First-principles data

According to r²SCAN+rVV10, ZrO<sub>2</sub> in the tetragonal P42/nmc phase with 12.5% lutetium and 12.5% tantalum substitution on the cation sublattice (zero external stress, random alloy modelled by one Zr<sub>24</sub>Lu<sub>4</sub>Ta<sub>4</sub>O<sub>64</sub> SQS) (remark: not checked against measurements) has a theoretical energy gap (counting any defect levels) of 4.08 eV.

According to HSE06 on r²SCAN geometries, a Zn atom (neighbours O at 1.87, 1.97, 2.07 and 2.20 Å; nearest metal Zn at 2.70 Å; 2.6 Å from the defect) at an O vacancy (charge +2; the missing O was bonded to 1 In and 3 Zn; nearest metals Zn at 1.7 Å, In at 2.0 Å, Zn at 2.6 Å, Zn at 3.1 Å and Zn at 3.2 Å) in In-Zn-O in the amorphous phase (In:Zn at. ratio 1:3) (remark: such values missed their lab check; a learned potential made the glass) has a ⁶⁷Zn quadrupolar coupling constant C_Q of 35.6 MHz and a η<sub>Q</sub> of 0.69.